First-principles data

PBEsol+SOC run on CuY₂Lu in P4/mmm, in the LaY₂Cu lattice finished: N(E) within ~0.2 eV of EF = 1.551 states/eV per atom, Fermi velocity averaged over the Fermi surface = 2.152 10⁵ m/s
r²SCAN run on MoVAs₂ in P3̄m1, in the VMoP₂ lattice finished: N(E) within ~0.2 eV of EF = 0.490 states/eV per atom, Fermi velocity averaged over the Fermi surface = 3.759 10⁵ m/s, direction-averaged Drude plasma frequency = 3.995 eV, in-plane Drude plasma frequency = 3.835 eV, c-axis Drude plasma frequency = 4.296 eV, bulk resistivity × MFP, directional mean = 13.41 10⁻¹⁶ Ω m²
HSE run on In₃PdLa in I4mm finished: N(E) within ~0.2 eV of EF = 0.385 states/eV per atom
HSE run on CuCdLa₂Si₂ in P6̄m2 finished: N(E) within ~0.2 eV of EF = 0.562 states/eV per atom